Calculated properties

A (10-10) slab of Ru3Co2NiAl6 (P-3m1) (slab thickness = 3.6 Å) was studied in PBEsol, where its theoretical band gap E_g equals 0.0 eV.

ordered Sc0.8In0.2N (C2/m) was studied in B3LYP+D3(BJ), where its theoretical band gap E_g equals 2.2 eV.